## PtCo2Ti3Si3 (Cm)
r2SCAN meta-GGA results
density: 6.768 g/cm³
mean distance to the nearest neighbour: 2.361 Å
lattice constant a: 13.09 Å
lattice constant b: 3.854 Å
lattice constant c: 5.361 Å
β of the conventional cell: 101.0 °

## LiCuPb2Cl6 (R3)
DFT (PBEsol) results
density: 4.544 g/cm³
mean distance to the nearest neighbour: 2.426 Å
lattice constant a: 6.878 Å

## BaHfNb2O8 (P-3m1)
r2SCAN meta-GGA results
density: 4.847 g/cm³
mean distance to the nearest neighbour: 1.934 Å
lattice constant a: 5.878 Å
lattice constant c: 7.208 Å
mean distance from the Nb site to its 4 nearest neighbours: 1.847 Å

## BiNa2Cs (R3m)
HSE06 hybrid DFT results
density: 3.557 g/cm³
mean distance to the nearest neighbour: 3.327 Å
lattice constant a: 5.510 Å
lattice constant c: 20.66 Å
mean distance from the Bi site to its 6 nearest neighbours: 3.236 Å

## PtPdGe2S6 (Cm)
r2SCAN+rVV10 results
density: 4.950 g/cm³
mean distance to the nearest neighbour: 2.255 Å
lattice constant a: 14.23 Å
lattice constant b: 3.472 Å
lattice constant c: 9.140 Å
β of the conventional cell: 108.3 °

## Ru3Mo3Nb2 (Cmmm)
r2SCAN meta-GGA results
density: 10.41 g/cm³
mean distance to the nearest neighbour: 2.666 Å
lattice constant a: 6.457 Å
lattice constant b: 8.852 Å
lattice constant c: 4.335 Å
mean distance from the Mo site to its first shell of neighbours: 2.856 Å

## Rh2Mo2WNb (Imm2)
r2SCAN meta-GGA results
density: 11.87 g/cm³
mean distance to the nearest neighbour: 2.662 Å
lattice constant a: 4.976 Å
lattice constant b: 5.232 Å
lattice constant c: 7.251 Å
mean distance from the Mo site to its 6 nearest neighbours: 2.535 Å

## PuGe (Pnma)
DFT (PBEsol) results
density: 11.90 g/cm³
mean distance to the nearest neighbour: 2.783 Å
lattice constant a: 8.453 Å
lattice constant b: 3.978 Å
mean distance from the Ge site to its 2 nearest neighbours: 2.623 Å

## AuRh2 (P-3m1)
DFT (PBEsol) results
density: 15.19 g/cm³
mean distance to the nearest neighbour: 2.656 Å
lattice constant a: 2.746 Å
lattice constant c: 6.745 Å
mean distance from the Au site to its 12 nearest neighbours: 2.784 Å

## TiPdSi (P63mc)
r2SCAN meta-GGA results
density: 6.644 g/cm³
mean distance to the nearest neighbour: 2.513 Å
lattice constant a: 4.119 Å
lattice constant c: 6.205 Å
shortest distance from Pd to another atom: 2.451 Å

## GaCoFe (P3m1)
DFT (PBEsol) results
density: 9.078 g/cm³
mean distance to the nearest neighbour: 2.421 Å
lattice constant a: 3.979 Å
lattice constant c: 4.922 Å
mean distance from the Ga site to its first shell of neighbours: 2.551 Å

## SbSeO (I4/mmm)
r2SCAN meta-GGA results
density: 6.241 g/cm³
mean distance to the nearest neighbour: 2.308 Å
lattice constant a: 3.880 Å
lattice constant c: 15.32 Å
mean distance from the Sb site to its 4 nearest neighbours: 2.292 Å

## ordered Hg0.75Cd0.25S (P-43m)
r2SCAN meta-GGA results
density: 6.730 g/cm³
mean distance to the nearest neighbour: 2.557 Å
lattice constant a: 5.924 Å
mean distance from the Hg site to its 4 nearest neighbours: 2.570 Å

## Zn3Cd2MgS6 (P3m1), ordered P3m1 structure with 7% unlike-atom pairs
HSE06 hybrid DFT results
density: 3.996 g/cm³
mean distance to the nearest neighbour: 2.402 Å
lattice constant a: 3.954 Å
lattice constant c: 39.15 Å

## Pb5Ge6C (Pm)
r2SCAN meta-GGA results
density: 8.043 g/cm³
mean distance to the nearest neighbour: 2.576 Å
lattice constant a: 8.514 Å
lattice constant b: 3.202 Å
lattice constant c: 11.24 Å
β of the conventional cell: 90.42 °

## rock-salt lutetium bismuthide (Fm-3m), uniaxial [001] strain of -1.5%
DFT (PBEsol) results
density: 11.20 g/cm³
mean distance to the nearest neighbour: 3.020 Å
shortest distance from Lu to its first shell of neighbours: 3.020 Å
longest distance from Lu to its first shell of neighbours: 3.071 Å
mean transverse strain: 0.143 %